{"compound": "gaseous Zr(OiPr)", "system": "name: isopropoxozirconium", "method": "PBE0-D3(BJ)//ωB97X-D3(BJ)", "electronic energy of the quartet relative to the doublet [eV]": 0.08}
{"compound": "fluorinated (110) surface of rutile TiO2 with 5.2 terminal and 5.2 bridging F atoms per nm²", "system": "surface O atom (bonded to 3 Ti; 3.1 Å below the surface's top heavy atom; one of 6 alike)", "method": "r²SCAN+rVV10", "remark": "one of several forms of this termination; the surface is metastable, as it has a lower form", "shortest bond length O-Ti [Å]": 1.90, "longest bond length O-Ti [Å]": 2.02}
{"compound": "gaseous ZrCl3(NSi2H6)", "system": "NSi2H6: disilylamido", "method": "PBE0-D3(BJ)", "dipole moment [D]": 2.36, "HOMO energy [eV]": -8.43, "calculated HOMO-LUMO gap [eV]": 6.23, "zero-point energy [kJ/mol]": 157.7, "standard entropy at 298 K [J/(mol K)]": 477, "harmonic wavenumber of the strongest infrared band [cm-1]": 925}
{"compound": "defect-free O site near the all-amorphous interface of Al2O3 on In3GaZn2O8", "system": "3.2 Å into the amorphous Al2O3 from interface 2, total charge +1, reaction: O-H → H on another O, sought towards the channel's middle", "method": "r2SCAN", "remark": "one path at one site in one model; the bonds that change differ from those named; the products have a lower arrangement; only H's modes are counted, with one too many at the saddle; not checked against measurements", "zero-point correction to the forward barrier (with hydrogen) [eV]": 0.034, "zero-point correction to the forward barrier (with deuterium) [eV]": 0.024, "zero-point correction to the reverse barrier (with hydrogen) [eV]": 0.005, "zero-point correction to the reverse barrier (with deuterium) [eV]": 0.004, "zero-point correction to the reaction energy (with hydrogen) [eV]": 0.028, "zero-point correction to the reaction energy (with deuterium) [eV]": 0.020}